Computed values

crystal  space group  system  method  remark  result
BaBiLa  #44  (010) facet, d_slab = 7.8 Å  PBE  -  ⟨dNN⟩ 3.484 angstrom; slab thickness d between the centres of the outermost atoms 6.336 angstrom; shortest interatomic distance d_min 3.360 angstrom
ordered Ge1.5Si1.5N4  #174  B substituting for Si, on 1 of 6 sublattice sites  PBE  doubtful: the moment doesn't fit the electron count, so bands are partly filled on this k-mesh  total spin moment per cell 0.852 Bohr magnetons; largest on-site spin moment 0.067 Bohr magnetons